{"formula": "RhAl", "sg": "Pm3̄m, no. 221", "case": "glide by [001] on the (110) slip plane", "xc": "r²SCAN", "remark": "not checked against measurements", "unstable stacking fault energy γ_usf with relaxation only normal to the slip plane [mJ/m²]": 1561, "position of the unstable stacking fault as a fraction of the slip vector (normal relaxation only)": 0.5, "τ_max (relaxed only along the normal) [GPa]": 16.63}